Calculated properties

According to r²SCAN, 1T-ZrS2 (space group P-3m1) (carriers: electrons, per-atom: 0.1) has a superconducting temperature with 0.1 electrons per atom in r2SCAN of 0.7 K, a superconducting temperature by anisotropic theory with 0.1 electrons per atom in r2SCAN of 0.8 K, an electron-phonon coupling λ with 0.1 electrons per atom in r2SCAN of 0.39 and a logarithmic mean energy of the phonons that couple with 0.1 electrons per atom in r2SCAN of 18.7 meV. According to r²SCAN, tetragonal bismuth oxychloride (space group No. 129) (carriers: electrons, per-atom: 0.1) has a superconducting temperature with 0.1 electrons per atom in r2SCAN of 5.1 K, a superconducting temperature by anisotropic theory with 0.1 electrons per atom in r2SCAN of 5.7 K, an electron-phonon coupling λ with 0.1 electrons per atom in r2SCAN of 0.61 and a logarithmic mean energy of the phonons that couple with 0.1 electrons per atom in r2SCAN of 20.2 meV.